First-principles data

orthorhombic Mn3FeHg2Al2 in Fmmm (lattice fixed to that of Mn3FeZn2Al2) was studied in r2SCAN, where its longitudinal speed of sound in a polycrystal equals 5.533 km/s, its transverse speed of sound in a polycrystal equals 2.940 km/s and its elastic Debye temperature equals 412.5 K.
orthorhombic Ti3Ir in Immm was studied in PBEsol, where its longitudinal speed of sound in a polycrystal equals 5.552 km/s, its transverse speed of sound in a polycrystal equals 2.990 km/s and its elastic Debye temperature equals 401.4 K. When Ti3Ir (A15, Pm-3n) is measured, the Debye temperature is 238 K.
Within HSE12s, cubic CuSn2 in Fm-3m (lattice fixed to that of IrSn2) is found to have a longitudinal speed of sound in a polycrystal of 3.670 km/s, a transverse speed of sound in a polycrystal of 1.311 km/s and an elastic Debye temperature of 160.3 K.